Simulation summary

Crystal & Symmetry & Case & Theory & Remark & Result \\
\hline
orthorhombic VOSe & Cmmm & under uniaxial strain of -1.2% in the [100] direction & DFT-PBEsol & - & maximum first-shell bond length around selenium 2.523 Å; average transverse strain 0.277 % \\
W3MoS4Se4 & Pm & +1.5% uniaxial strain along [010] & PBE+D3(BJ) & - & maximum first-shell bond length around selenium 2.545 Å; average transverse strain -0.261 % \\
W2SeTe3 & Pm & +3% uniaxial strain along [010] & r2SCAN+D3(BJ) & - & maximum first-shell bond length around selenium 2.693 Å; average transverse strain -1.034 % \\
monoclinic BiSb$_3$Se$_2$Te$_4$ & Cm & -0.8% equibiaxial strain in (001) & DFT-PBEsol & - & maximum first-shell bond length around selenium 3.088 Å; lattice strain perpendicular to the (001) planes 0.663 % \\
orthorhombic Cd$_2$ZnSeTe$_2$ & Imm2 & +2% equibiaxial strain in (100) & DFT-r2SCAN & - & maximum first-shell bond length around selenium 2.712 Å; lattice strain perpendicular to the (100) planes -1.666 % \\
orthorhombic HfSn$_3$Se$_8$ & Cmmm & under 0.5 GPa & DFT-PBEsol & - & maximum first-shell bond length around selenium 3.115 Å; ΔV/V -0.819 % \\
monoclinic CuSe$_2$O$_5$ (copper diselenite) & C2/c & +1.5% equibiaxial strain in (010) & r2SCAN+D3(BJ) & not the ground state & maximum first-shell bond length around selenium 1.841 Å; lattice strain perpendicular to the (010) planes -1.220 % \\
orthorhombic Al$_2$SeS & Pmn2$_1$ & - & DFT-PBE & - & maximum first-shell bond length around selenium 2.479 Å \\
monoclinic ZrTiSe$_2$Te$_2$ & P2/m & -2.4% equibiaxial strain in (001) & PBE+D3(BJ) & - & maximum first-shell bond length around selenium 2.652 Å; lattice strain perpendicular to the (001) planes 1.216 % \\
MgCd2SSe2 & Imm2 & -1.2% biaxial strain in the (001) plane & DFT-PBE & - & maximum first-shell bond length around selenium 2.665 Å; lattice strain perpendicular to the (001) planes 1.662 % \\
orthorhombic TaNbSe$_5$ & Amm2 & under 1.5 GPa & DFT-PBEsol & - & maximum first-shell bond length around selenium 2.631 Å; ΔV/V -2.334 % \\
TaWSe4 & Pmmn & +2% uniaxial strain along [001] & PBE+D3(BJ) & - & maximum first-shell bond length around selenium 2.606 Å; average transverse strain -0.329 % \\
KFeSe2 & C2/c & -1.5% biaxial strain in the (001) plane & DFT-PBEsol & - & maximum first-shell bond length around selenium 2.314 Å; lattice strain perpendicular to the (001) planes 0.457 % \\
PbCdSeTe & R3m & +1.6% uniaxial strain along [0001] & DFT-r2SCAN & doubtful & maximum first-shell bond length around selenium 3.140 Å \\
WMoSe2Te2 & P21/m & +0.8% biaxial strain in the (001) plane & PBE+D3(BJ) & - & maximum first-shell bond length around selenium 2.681 Å; lattice strain perpendicular to the (001) planes -1.112 % \\
monoclinic W$_2$SSe$_3$ & C2/m & +3% equibiaxial strain in (100) & r2SCAN+D3(BJ) & - & maximum first-shell bond length around selenium 2.563 Å; lattice strain perpendicular to the (100) planes -1.162 % \\